Computed values

formula	system	functional	remark	C_Q(¹⁷O) [MHz]	electric-field-gradient (EFG) asymmetry η
InGaZnO₄ in the amorphous phase	O atom (neighbours Zn at 2.09 Å (which has 3 O), In at 2.10 Å (6 O), In at 2.25 Å (5 O), In at 2.33 Å (6 O); 2.57 Å from the defect) at an O vacancy (charge 0; the missing O was bonded to 1 In, 1 Ga and 2 Zn; nearest metals Zn at 1.5 Å, Ga at 2.0 Å, Zn at 2.3 Å, In at 2.9 Å and Ga at 3.3 Å)	LAK on r2SCAN geometries	such values missed their lab check; a learned potential made the glass	1.91	0.17